1. GaCo3Fe2 (C2/m, No. 12): HSE06 magnetic moment 1.95 μ_B/atom
2. Mn2GeBr6 (C2/m, No. 12): HSE06 magnetic moment 1.11 μ_B/atom
3. Pb3SnZn2Rh8Fe2 (I4/mmm, No. 139): PBEsol magnetic moment 0.49 μ_B/atom
4. SnCdEu (P6_3mc, No. 186): HISS magnetic moment 2.34 μ_B/atom
5. Pt2Fe3Si2 (C2/m): r2SCAN+rVV10 magnetic moment 1.13 μ_B/atom
6. Mn2Fe5 (P-1), (100) surface, 8.7 Å film: r2SCAN magnetic moment 3.14 μ_B/atom
7. CrNa2F4 (P2_1/c, No. 14), (0 1 0) facet, 9.4 Å film: PBEsol magnetic moment 0.57 μ_B/atom
8. Ni6TiGe6 (P6/mmm, No. 191), (10-11) facet, 7.5 Å film: r2SCAN magnetic moment 0.00 μ_B/atom
9. Pt2Fe3, (001) slab, about 9 Å thick ({100} on the underlying cubic axes), with Ru for the outermost Fe: LDA magnetic moment 0.66 μ_B/atom
10. NiPuC2 (Amm2, No. 38), (0 1 0) facet, 4.5 Å film: r2SCAN magnetic moment 1.47 μ_B/atom
11. BaIrNiCu (R3m), (11-20) surface, 4.2 Å film: HISS magnetic moment 0.25 μ_B/atom
12. AlRuSrO6 (P312, No. 149), (11-20) facet, 10.0 Å film: r2SCAN magnetic moment 0.11 μ_B/atom
13. Ga2AlFe9 (P-3m1, No. 164): r2SCAN+rVV10 magnetic moment 1.80 μ_B/atom
14. Fe2MnGe, (110) slab, about 8 Å thick, with Ru for the outermost Fe: PBEsol (remark: doubtful: the cells may be in different spin or electronic states, so their differences needn't come from the stated change) magnetic moment 0.63 μ_B/atom
15. SnNi3Pt4 (I4/mmm, No. 139), (1 0 0) facet, 3.9 Å film: AM05 magnetic moment 0.36 μ_B/atom
16. Co4MnTe6 (R-3, No. 148): r2SCAN (remark: not the ground state) magnetic moment 0.67 μ_B/atom